DFT results

According to r2SCAN on HSE06 geometries, the point defect V_{Sn} in rutile tin dioxide [P4₂/mnm, #136] (charge -1, spin 1/2, about C1 symmetry, nucleus: Sn with 6 O at 1.92 to 2.25 Å, 3.0 Å from the atom with the most spin) (remark: the state is in doubt) has a ∫(ρ↑ − ρ↓) dV over the atom's Voronoi cell of -0.002 electrons.

At the ωB97M-V//ωB97X-D3(BJ) level, the gas-phase dissociation PCl2(OSiMe3)⁺ → PCl(OSiMe3) + Cl⁺ (remark: not checked against measurements) shows a ΔE of dissociation at 0 K of 7.69 eV.

At the r2SCAN+rVV10 level, a free-standing (010) film of 6 cation layers cut from polar orthorhombic (Pca21) Hf0.5Zr0.5O2 (polar axis c, Hf and Zr in alternate planes, with 2 NH3 taken up on each face per 27 Å² cell) (remark: not checked against measurements) shows a mean cation Bader charge QB in cation layer 1 from the surface, averaged over the upper and lower faces of 2.61 e, a mean cation Bader charge QB in cation layer 2 from the surface, averaged over the upper and lower faces of 2.66 e and a mean cation Bader charge QB in cation layer 3 from the surface, averaged over the upper and lower faces of 2.67 e.

According to ωB97M-V//ωB97X-D3(BJ), InH₂Cl⁻(g) → InH₂⁻(g) + Cl(g) (remark: not checked against measurements) has a ΔE of dissociation at 0 K of 3.91 eV.

At the r2SCAN-D4//ωB97X-D3(BJ) level, the gas-phase dissociation GaFBr2 → GaBr2 + F (remark: not checked against measurements) shows a BDE at 0 K of 5.04 eV.

According to LAK ΔSCF on r2SCAN geometries, an O atom (neighbours Ga at 1.91 Å (which has 4 O), Zn at 1.93 Å (4 O), Zn at 2.13 Å (4 O), In at 2.18 Å (3 O); 2.52 Å from the defect) at an O vacancy (charge 0; the missing O was bonded to 3 In and 1 Zn; nearest metals In at 1.3 Å, In at 2.1 Å, Zn at 2.2 Å, In at 2.9 Å and Ga at 3.0 Å) in non-crystalline InGaZnO₄ (remark: not checked against measurements; a learned potential made the glass) has an EB(O 1s) − ⟨EB(O 1s, defect-free film)⟩ of 0.25 eV.

According to r2SCAN+rVV10, one HCl molecule in SiOCN glass (H atomic fraction 11%, model stoichiometry Si₄₀O₄₀N₁₈C₁₀H₁₄) (transition state at the bottleneck of one simulation cell, in a ring of 10 Si, 3 C, 2 N and 5 O atoms, centered 2.26 Å from the nearest atom of the unperturbed glass, shortest contact H–O 1.34 Å) (remark: the glass is a bond-switching model; for the intact gas, which may also react with the glass) has a total Bader charge of the molecule of -0.06 e, a guest molecule bond length of 1.346 angstrom, a maximum atomic displacement of the glass of 0.31 angstrom and a glass deformation energy E_def of 0.61 eV.

According to harmonic transition-state theory on RPBE//rev-vdW-DF2, the reaction WO2F* → WOF* + O* on Si-terminated tetragonal WSi2(112) (remark: the saddle has no imaginary mode on a rigid slab; the surface itself rearranges; the barrier may be too low, as DFT didn't follow the whole path) has a log10 kf(200 °C) in s⁻¹ of -0.4, a log10 kf(300 °C) in s⁻¹ of 1.9 and a log10 kf(400 °C) in s⁻¹ of 3.5.